First-principles data

Formula  Symmetry  System  Theory  Remark  Result
Sc4SbTe2S2  C2/m  -  r2SCAN+SOC  -  N(E) within ~0.4 eV of EF 0.334 states/eV per atom
HgGeSe  P3m1  Ga substituting for Hg, 16.7% Ga  DFT-LDA  -  N(E) within ~0.4 eV of EF 0.282 states/eV per atom
YAlC  Cmcm  -  HISS+SOC  -  N(E) within ~0.4 eV of EF 0.092 states/eV per atom
WRu5Si4  P4/mmm  -  r2SCAN meta-GGA  doubtful  N(E) within ~0.4 eV of EF 0.242 states/eV per atom
Ti  P6/mmm  Zr substituting for Ti (14-fold site), 1 in 36  DFT (PBEsol)  -  N(E) within ~0.4 eV of EF 1.166 states/eV per atom
Hf2Zr3Sb3  P63/mcm  Nb substituting for Hf, 1 in 8  rev-vdW-DF2  -  N(E) within ~0.4 eV of EF 0.835 states/eV per atom
Zr3AlC2 MAX phase  -  substitutional O on the C site (O_C), 25% O-doped  HSE06 hybrid DFT  -  N(E) within ~0.4 eV of EF 0.279 states/eV per atom
LaPd4Zn8  C2/m  substitutional Ni on the Zn site (Ni_Zn) (14-fold site), 1-in-16 replacement  r2SCAN+rVV10  -  N(E) within ~0.4 eV of EF 0.420 states/eV per atom
NbCrGaC  P63mc  Se substituting for C, 1 in 8  DFT (PBEsol)  -  N(E) within ~0.4 eV of EF 0.687 states/eV per atom
CaPdIn  P31m  neutral N interstitial, 27-atom cell  r2SCAN+SOC  -  N(E) within ~0.4 eV of EF 0.427 states/eV per atom
fluorite-type CoSi2  -  substitutional Ti on the Co site (Ti_Co), 1-in-8 replacement  DFT-LDA  -  N(E) within ~0.4 eV of EF 0.308 states/eV per atom
Cs2AgPbBrCl5  I4  -  r2SCAN meta-GGA  -  N(E) within ~0.4 eV of EF 0.151 states/eV per atom; polycrystalline shear modulus in the Voigt-Reuss-Hill approximation 11.55 GPa; isotropic Young's modulus in the Voigt–Reuss–Hill (VRH) scheme 30.68 GPa; maximum zone-centre phonon frequency ω_max of the modelled cell 231.1 1/cm; ΔH_mix relative to Cs2AgPbCl6 (I4/m) and Cs2AgPbBr6 (I4/m) 3.037 meV/atom; Poisson's ratio νH in the Hill approximation 0.328
La2Ni3AuAs4  P-4m2  neutral H interstitial defect (H_i), supercell of 30 atoms  MS1  -  N(E) within ~0.4 eV of EF 0.408 states/eV per atom
4Hc-TaSe2  P63mc  C substituting for Se (site 1 of 4), 1 in 24  rev-vdW-DF2  -  N(E) within ~0.4 eV of EF 0.599 states/eV per atom
Ag2Cu2Al  P3m1  substitutional Au on the Cu site (Au_Cu) (site 4 of 4), 6.25% Au-doped  rev-vdW-DF2  -  N(E) within ~0.4 eV of EF 0.274 states/eV per atom
Sc6Zn6Sn2Si  C2/m  -  OFR2  -  N(E) within ~0.4 eV of EF 0.678 states/eV per atom